Computed values

| Crystal | Space group | Case | Functional | Computed band gap [eV] |
|---|---|---|---|---|
| orthorhombic V5Ge | Cmmm | +1.5% biaxial strain parallel to (100) | DFT-HSE06 | 0.00 |